Calculated properties

At the ωB97M-V//ωB97X-D3(BJ) level, the gas-phase dissociation C2F5I⁺ → C2F5⁺ + I (parent molecule: pentafluoroiodoethane) (remark: not checked against measurements) shows an E_diss at 0 K of 1.20 eV.
At the ωB97M-V//ωB97X-D3(BJ) level, the gas-phase dissociation WF6(PMe3)⁺ (in loosely held pieces) → WF6 + PMe3⁺ (remark: not checked against measurements) shows an E_diss at 0 K of 1.21 eV.
At the ωB97M-V//ωB97X-D3(BJ) level, the gas-phase dissociation HfMe⁺ → Hf + CH3⁺ (remark: not checked against measurements; spin-contaminated; an atom's spin-orbit lowering may be too small) shows an E_diss at 0 K of 6.34 eV.
According to ωB97M-V//ωB97X-D3(BJ), NiPr⁻(g) → (CH3)2CN(g) + H⁻(g) (parent molecule: isopropylnitrene) (remark: not checked against measurements) has an E_diss at 0 K of 0.64 eV.
According to ωB97M-V//ωB97X-D3(BJ), the gas-phase dissociation SnF(dmamp)⁺ → SnF⁺ + dmamp (dmamp: 1-dimethylamino-2-methyl-2-propoxo) (remark: not checked against measurements) has an E_diss at 0 K of 3.26 eV.
According to ωB97M-V//ωB97X-D3(BJ), the gas-phase dissociation AlMe(hfac)⁺ → Al(hfac)⁺ + CH3 (hfac: hexafluoroacetylacetonato) (remark: not checked against measurements) has an E_diss at 0 K of 3.97 eV.
According to ωB97M-V//ωB97X-D3(BJ), the GeH2(CF3)⁻ + H dissociation channel of isolated GeH3(CF3)⁻ (remark: not checked against measurements; the ion is at best metastable) has an E_diss at 0 K of 0.79 eV.
At the ωB97M-V//ωB97X-D3(BJ) level, the Sc + Cl⁻ dissociation channel of gas-phase ScCl⁻ (remark: not checked against measurements) shows an E_diss at 0 K of 2.03 eV.
According to ωB97M-V//ωB97X-D3(BJ), the gas-phase dissociation TMCTS⁺ → C4H15O4Si4 (SMILES C[Si]1O[SiH](C)O[SiH](C)O[SiH](C)O1) + H⁺ (parent molecule: 2,4,6,8-tetramethylcyclotetrasiloxane) (remark: not checked against measurements) has an E_diss at 0 K of 8.17 eV.
According to ωB97M-V//ωB97X-D3(BJ), O2CH⁻(g) → CO2(g) + H⁻(g) (parent molecule: the neutral radical of the formato ligand) (remark: not checked against measurements) has an E_diss at 0 K of 2.18 eV.
According to ωB97M-V//ωB97X-D3(BJ), the gas-phase dissociation 1-C4F8⁻ → CF2CFCF2CF2⁻ + F (parent molecule: octafluoro-1-butene) (remark: not checked against measurements) has an E_diss at 0 K of 3.76 eV.
At the ωB97M-V//ωB97X-D3(BJ) level, the gas-phase dissociation In(NMe2)2⁺ → In(NMe2) + NMe2⁺ (remark: not checked against measurements; a ground state's spin is unsure; the ion is taken intact, though it has a lower isomer) shows an E_diss at 0 K of 3.04 eV.